Q: What does r²SCAN+rVV10 give for CO2 on clean Ir(111) (molecularly adsorbed at 0.98 per nm²)?
A: The d_min(O_ads···Ir_surf), nonbonded is 3.21 Å and the largest change in carbon-oxygen bond length on adsorption is 0.002 Å.